We ran r2SCAN on the (100) surface of HoNi4Tl (space group F-43m) (remark: on (100), N next to Ho, H to Ho and Ni) and found that its Ea(NH3* dissociation, r2SCAN) is 0.76 eV, its NH3 dissociation TS energy (r2SCAN) is -0.29 eV and its EFS(NH3 dissociation, adjacent fragments, r²SCAN) is -1.03 eV. When monoclinic NaSrSbO4 (space group P2_1/c) is calculated with r2SCAN, the crystallographic density Dx is 5.11 g/cm³, the E_hull (compound itself excluded from the hull) is 22 meV/atom and the E_coh is 4.60 eV/atom. We ran the study of doping limits (r2SCAN, against HSE06's band edges) on LiBaTeF (space group P4/nmm) and found that its n-type doping limit below the conduction band minimum is -0.05 eV. When cubic Li3GaN2 (space group Ia-3) is calculated with r2SCAN, the magnetic moment per atom is 0.0 μB/atom.